We ran GGA-PBEsol on wurtzite zinc sulfide [P63mc, hexagonal] (under uniaxial strain of -3% in the [11-20] direction, other dimensions fixed) and found that its mean distance to the closest neighbouring atom is 2.295 Å, its shortest S–neighbor distance in the first coordination shell is 2.295 Å and its d_max from S to its first coordination shell is 2.304 Å. When cubic Ag2TmY [Fm-3m, cubic] ((111) biaxial strain, ε_∥ = +1.5%, ε_⊥ = 0) is calculated with GGA-PBE, the mean distance to the closest neighbouring atom is 3.158 Å, the shortest Y–neighbor distance in the first coordination shell is 3.159 Å and the d_max from Y to its first coordination shell is 3.201 Å. When monoclinic HfN2OTi [Cm, monoclinic] (applied [100]–[010] shear of +2.25%) is calculated with GGA-PBEsol (remark: doubtful: the cells may differ in a second way, such as a distortion that only some of them made, so their differences needn't come from the stated change), the mean distance to the closest neighbouring atom is 2.001 Å, the shortest Ti–neighbor distance in the first coordination shell is 1.848 Å and the d_max from Ti to its first coordination shell is 2.289 Å. When a freestanding sheet of TiCl3 (titanium trichloride) is calculated with GGA-PBE, the mean distance to the closest neighbouring atom is 2.427 Å, the vertical height h between the lowest and highest atoms is 2.818 Å, the a-axis lattice constant is 6.098 Å and the mean Ti-site bond distance (CN = 6) is 2.427 Å.